Crystal  System  Theory  Remark  Result
slab model of the orthorhombic Pca21 HfO<sub>2</sub> (111) surface (free-standing, 6 cation layers)  polar axis c, with 1 × (OH⁻ added on the positive face and H⁺ added on the negative face), doped with 2 N for O and 1 O vacancy per 45 Å² cell, dopants in the middle layers  r2SCAN+rVV10  not checked against measurements; the doped film is only metastable  solution energy with NH<sub>3</sub> consumed and H<sub>2</sub>O released 3.344 eV per N
free-standing Hf<sub>0.5</sub>Zr<sub>0.5</sub>O<sub>2</sub> slab (parent phase: monoclinic P21/c, orientation: (-111), cation layers: 6)  Hf and Zr in alternate planes, bare, doped with 1 N for O and 1 F for O per 44 Å² cell, dopants in the outermost cation layer  LDA on r2SCAN+rVV10 geometries  not checked against measurements  N dopant solution energy vs. HF and NH<sub>3</sub> taken in and H<sub>2</sub>O expelled 0.945 eV per N; ΔE<sub>vac</sub>(doped) − ΔE<sub>vac</sub>(undoped) with ΔE<sub>vac</sub> taken as dopant-side face minus far face -0.33 eV
a free-standing (110) film of 6 cation layers cut from rutile (P42/mnm) TiO2  2×1 cell, bare, doped with 2 N for O and 1 O vacancy per 38 Å² cell, dopants in the second cation layer  r2SCAN+rVV10  not checked against measurements  solution energy with NH<sub>3</sub> consumed and H<sub>2</sub>O released 2.981 eV per N; ΔE<sub>vac</sub>(doped) − ΔE<sub>vac</sub>(undoped) with ΔE<sub>vac</sub> taken as dopant-side face minus far face -1.02 eV
free-standing ZrO<sub>2</sub> slab (parent phase: monoclinic P21/c, orientation: (-111), cation layers: 6)  bare, doped with 1 N for O and 1 F for O per 44 Å² cell, dopants in the second cation layer  PBEsol on r2SCAN+rVV10 geometries  not checked against measurements  N dopant solution energy vs. HF and NH<sub>3</sub> taken in and H<sub>2</sub>O expelled 1.433 eV per N; ΔE<sub>vac</sub>(doped) − ΔE<sub>vac</sub>(undoped) with ΔE<sub>vac</sub> taken as dopant-side face minus far face 0.07 eV